DFT results

With WC, we obtain for Sn8AuPd (C222) a heat of formation of -0.2 eV atom⁻¹.
Calculations on GeSiO4 (P2) (uniaxial strain ∥ [001]: -1.5%) with LDA yield a me* of 0.50 mₑ.
With GGA-PBEsol, we obtain for Ga3Al3Bi2N4 (Cm) an average volume per atom of 16 Å³/atom.
Calculations on Ti3NbO8 (C2/m) (uniaxial strain ∥ [100]: +1.2%) with GGA-PBE yield a largest on-site spin moment of 0.090 μB, a strain energy of 0.662 meV/atom and a uniaxial normal stress (compression negative) of 1.673 GPa.
With PBE+U, we obtain for VLiCsO3 (Cmcm) a heat of formation of -2.4 eV atom⁻¹.
With PET-OMAD-S+D3(BJ) (machine-learned potential), we obtain for In2Al2As2SbP (Pm) (+2% biaxial strain in the (100) plane) a strain energy of 4.810 meV/atom and a mean biaxial stress (tension positive) of 1.486 GPa.
Calculations on Al10CoMo (R-3) (under biaxial strain of +2.4% in the (0001) plane) with WC yield a density of states within about 0.4 eV of the Fermi energy of 0.468 states/eV per atom.
With GGA-PBE, we obtain for ZrRuN2 (P-6m2) a density of states within about 0.2 eV of the Fermi energy of 0.725 states/eV per atom and an average Fermi velocity of 2.658 10⁵ m/s.
With r²SCAN, we obtain for tetragonal TlInTe2 (I4/mcm) (remark: without LO-TO splitting) a top zone-centre optical mode of 186 cm^-1.
Calculations on SnPtSe4 (C2/m) with LDA (VWN) yield a density of states at the Fermi energy of 0.132 states/eV per atom.
With WC, we obtain for Sc4ZnCdO8 (F-43m) a computed band-gap energy of 3.0 eV.
With GGA-PBEsol, we obtain for a 2D form of In2SeS (in-plane uniaxial ε = +1%, ⊥ shortest lattice translation) a me* of 0.20 mₑ.